At the PET-OMAD-S (machine-learned potential) level, the cubic Sc2PtZn(110) surface (space group Fm-3m) (t_film = 9.3 Å) shows a surface energy per unit area of 1.24 J m-2.

At the PET-OMAD-S (machine-learned potential) level, the monoclinic ordered In0.2Ga0.6Al0.2As(010) surface (space group Cm) (t_film = 8.3 Å) shows a surface energy per unit area of 0.62 J m-2.

At the GGA-PBEsol level, the (001) surface of GeSiO4 (space group P21) (7.0 Å film) shows a surface energy per unit area of 1.57 J m-2.

At the PBE+D3 level, the orthorhombic BaCO3(001) surface (space group Pnma) (t_film = 17.8 Å) (remark: doubtful: it includes the strain energy of another functional's geometry) shows a surface energy per unit area of 0.67 J m-2.